Simulation summary

Q: What does r2SCAN give for Hf$_6$IrAl$_2$ (space group #189)?
A: The main component V$_{zz}$ of the EFG tensor at Al is 3.28 ×10²¹ V/m², the (V$_{xx}$ − V$_{yy}$)/V$_{zz}$ at the Al site is 0.00, the absolute value of eQV_zz/h at the aluminum nucleus is 11.6 MHz and the highest ν$_{NQR}$(Al) is 3.48 MHz.

Task: estimate the r²SCAN+rVV10 result for C$_{14}$H$_{10}$Cl$_2$Cu$_2$N$_4$ (space group #14).
Answer: C–H nearest-neighbor distance 1.08 Å, C–N nearest-neighbor distance 1.33 Å, nearest-neighbour C–C distance 1.38 Å, Cu–N nearest-neighbor distance 1.93 Å and Cu–Cl nearest-neighbor distance 2.29 Å

Q: What does r²SCAN + SOC give for PbZn$_2$(BO$_3$)$_2$ (space group #56)?
A: The valence-band spin splitting is 0.00 meV, the valence-band spin-splitting constant is 0.00 eV Å, the magnitude of the conduction-band spin splitting is 0.00 meV and the spin-splitting strength α in the conduction band is 0.00 eV Å.

Q: What does r2SCAN give for Pb$_3$RuO$_7$ (space group #65)?
A: The cell volume per atom is 14 A^3/atom.

Task: estimate the r²SCAN+U result for Cu3CdFe4O12 (space group Im-3).
Answer: cell volume per atom 10 A^3/atom

Q: What does r²SCAN+rVV10 give for CuSnSb$_2$ (space group #122)?
A: The cell volume per atom is 29 A^3/atom.

Q: What does r2SCAN give for BaCuSF (barium copper sulfide fluoride) (space group #129)?
A: The energy separation ΔE to the next valence band is 0.00 eV.

Task: estimate the r2SCAN result for ScWCr4 (space group F-43m).
Answer: optical reflectivity R at 450 nm 64 %, optical reflectivity R at 550 nm 66 %, optical reflectivity R at 633 nm 68 % and optical reflectivity R at 650 nm 68 %

Task: estimate the r2SCAN result for CaCoB4 (space group Pbam).
Answer: plasma frequency 1.90 eV, Fermi-surface rms average of v$_F$ 3.20 ×10⁵ m/s, ρ$_{0λ}$ product 45.0 ×10⁻¹⁶ Ω m², minimum plasma frequency 1.61 eV, maximum plasma energy ħω_p 2.15 eV and ρ × λ (best axis) 37.7 ×10⁻¹⁶ Ω m²

Q: What does r²SCAN+rVV10 give for C$_{16}$H$_{20}$Fe$_4$MoN$_4$O$_{20}$ (space group #121)?
A: The cell volume per atom is 10 A^3/atom.

Task: estimate the r2SCAN result for LaIrPd$_2$Al$_4$ (space group #166).
Answer: D(E$_F$) with spin-orbit interaction 0.39 per eV per atom

Task: estimate the r2SCAN result for Ba$_3$Zn$_4$Ge$_2$ (space group #12).
Answer: Zn–Ge nearest-neighbor distance 2.54 Å and Ba–Zn nearest-neighbor distance 3.51 Å